Computed values

GGA-PBE gives TiC₃O₈ [C2/m, no. 12] an E_form of -0.22 eV atom⁻¹. GGA-PBEsol predicts that huntite-type LaFe₃B₄O₁₂ (remark: not the ground state) has an E_form of -2.15 eV atom⁻¹.